Simulation summary

ωB97X-V run on the product complex of the gas-phase ligand exchange MoH2(O)Cl2 + AlH3 → MoH3(O)Cl + AlH2Cl, singlet finished: distance between the Al and Cl atoms that become bonded in the reaction = 2.10 Å, Al–Cl Mayer BO (bond made in the reaction) = 1.18
ωB97X-D3(BJ) run on pre-reaction complex of the gas-phase ligand exchange ZrH2Cl2 + AlH3 → ZrH3Cl + AlH2Cl, calculated as a singlet finished: distance between the Al and Cl atoms that become bonded in the reaction = 4.25 Å, Al–Cl Mayer BO (bond made in the reaction) = 0.00
ωB97X-D3(BJ) run on product complex for the gas-phase ligand-exchange reaction Al(CH3)2Cl + SiH2I2 → Al(CH3)2I + SiH2ClI, calculated as a singlet finished: Al-Cl bond length (bond that breaks during the reaction) = 2.55 Å, MBO of the Al–Cl bond that breaks in the reaction = 0.33, Si-I bond length (bond that breaks during the reaction) = 3.58 Å, MBO of the Si–I bond that breaks in the reaction = 0.10, distance between the Al and I atoms that become bonded in the reaction = 2.52 Å, Al–I Mayer BO (bond made in the reaction) = 0.97